Calculated properties

Within r2SCAN+rVV10//rev-vdW-DF2, Ru(cyclo[C(CHCH3)CHCHCHCHCH])(chd) adsorbed on Ru(10-11) (chd: 1,3-cyclohexadiene) (remark: the same calculation in rev-vdW-DF2 missed its lab check) is found to have a formation energy, ΔE_form, using solid Ru, CH₄ gas and H₂ gas as references of 11.06 eV.

Within HISS, F_i in amorphous InGaZnO₄ with a low mass density of 4.75 g/cm³ (fluoride when the charge is -1, F bridging Ga, In and In at 2.05, 2.24 and 2.31 Å respectively, Fermi level at the CB minimum, chemical potential set by ½F₂) (remark: a learned potential made the glass; not checked against measurements; one site in one model) is found to have a ΔEf (charge -1) of -3.85 eV.

Mo(CO)₂ adsorbed on the Mo(111) surface was studied in r2SCAN+rVV10//rev-vdW-DF2 (remark: the same calculation in rev-vdW-DF2 missed its lab check), where its E_form using solid Mo and CH₄, H₂O and H₂ gases as references equals 2.09 eV.